With AM05, we obtain for a neutral Rh vacancy in VRhSb [F-43m] (24-atom cell, from the pure elements) (remark: doubtful: it includes the strain energy of another functional's geometry) an energy of formation of 2.0 eV. With PET-OMat-S (machine-learned potential), we obtain for CaCuSi2 [Cmcm] a volume per atom of 19 Å^3/atom.